Q: What does r²SCAN give for pyrochlore Eu2Sn2O7 (remark: without LO-TO splitting)?
A: The highest zone-center phonon frequency is 723 cm-1.

Q: What does r²SCAN give for NaInO2 (R-3m, rhombohedral) (remark: without LO-TO splitting)?
A: The highest zone-center phonon frequency is 494 cm-1.

Task: estimate the r2SCAN+U result for NiCrO4·H2O (C2/c) (remark: without LO-TO splitting).
Answer: highest zone-center phonon frequency 3266 cm-1

Q: What does r2SCAN+U give for Cs2FeO4 (Pnma) (remark: without LO-TO splitting)?
A: The highest zone-center phonon frequency is 879 cm-1.

Task: estimate the r2SCAN+rVV10 result for Ba5Sb2O2 (P4/mmm) (remark: without LO-TO splitting).
Answer: highest zone-center phonon frequency 359 cm-1

Task: estimate the r²SCAN result for SrFeOS (P2_1/m, monoclinic) (remark: without LO-TO splitting).
Answer: highest zone-center phonon frequency 431 cm-1

Q: What does r²SCAN give for Lu3Y13O24 (C2, monoclinic) (remark: without LO-TO splitting)?
A: The highest zone-center phonon frequency is 597 cm-1.

Task: estimate the r²SCAN result for Zn2SnGeP4 (I-4) (remark: without LO-TO splitting).
Answer: highest zone-center phonon frequency 375 cm-1

Task: estimate the r2SCAN+U result for NiScGaO4 (Imma) (remark: without LO-TO splitting).
Answer: highest zone-center phonon frequency 719 cm-1

Task: estimate the r2SCAN+rVV10 result for Gd3Au3Bi4 (I-43d, cubic) (remark: without LO-TO splitting).
Answer: highest zone-center phonon frequency 148 cm-1

Task: estimate the r2SCAN+U result for YCrGeO5 (Pbam, orthorhombic) (remark: without LO-TO splitting).
Answer: highest zone-center phonon frequency 867 cm-1

Q: What does r²SCAN give for α-Ti2Se (remark: without LO-TO splitting)?
A: The highest zone-center phonon frequency is 326 cm-1.

Task: estimate the r2SCAN+rVV10 result for ZnSnSbAs (I2_12_12_1, orthorhombic) (remark: without LO-TO splitting).
Answer: highest zone-center phonon frequency 222 cm-1

Task: estimate the r²SCAN result for TaW3 (Immm, orthorhombic) (remark: without LO-TO splitting).
Answer: highest zone-center phonon frequency 219 cm-1

Task: estimate the r²SCAN result for NaSbO2 (C2/c) (remark: without LO-TO splitting).
Answer: highest zone-center phonon frequency 605 cm-1

Task: estimate the r2SCAN+U result for NiMnO2F2 (P2/c, monoclinic) (remark: without LO-TO splitting).
Answer: highest zone-center phonon frequency 719 cm-1

Task: estimate the r2SCAN+rVV10 result for alpha-SeO2 (remark: without LO-TO splitting).
Answer: highest zone-center phonon frequency 937 cm-1

Q: What does r2SCAN+U give for VO2 (P1, triclinic) (remark: without LO-TO splitting)?
A: The highest zone-center phonon frequency is 805 cm-1.
Measurements on VO2 (low-temperature phase, P21/c) find a highest zone-centre phonon of 710 cm⁻¹ (infrared-active, E perpendicular to a_m, infrared spectroscopy).

Q: What does r²SCAN give for BaIn2ZrF8 (P2/m, monoclinic) (remark: has imaginary modes; without LO-TO splitting)?
A: The highest zone-center phonon frequency is 550 cm-1.

Q: What does r²SCAN give for La3SbO7 (Cmcm) (remark: without LO-TO splitting)?
A: The highest zone-center phonon frequency is 725 cm-1.

Task: estimate the r²SCAN result for Ag2MnSiS4 (I-42m, tetragonal) (remark: without LO-TO splitting).
Answer: highest zone-center phonon frequency 496 cm-1

Q: What does r²SCAN give for BaY2F8 (C2/m, monoclinic) (remark: without LO-TO splitting)?
A: The highest zone-center phonon frequency is 451 cm-1.

Q: What does r2SCAN+U give for BiNiTaO6 (P4_2nm, tetragonal) (remark: without LO-TO splitting)?
A: The highest zone-center phonon frequency is 795 cm-1.

Task: estimate the r²SCAN result for CaBiSbO6 (P-31c, trigonal) (remark: without LO-TO splitting).
Answer: highest zone-center phonon frequency 647 cm-1